Q: What does DFT (r2SCAN) give for tetragonal AlZn₂LiSe₄ (I-4)?
A: The formation energy is -1.0 eV/atom.